Computed values

Calculations on the reaction N (adatom) + As (top layer) → N (top layer) + As (adatom) (incorporation of an adatom) on clean AlAs(110) (1.36 nm² cell) with r2SCAN+rVV10 (remark: includes a rearrangement of the surface) yield a bond length averaged over the top-layer N atom's bonds to the host lattice of 1.82 Å.